Computed values

Crystal	Space group	System	Method	Vacuum work function [eV]
LiY₃Zn₂	P3̄m1, No. 164	(112̄2) face	r2SCAN	3.1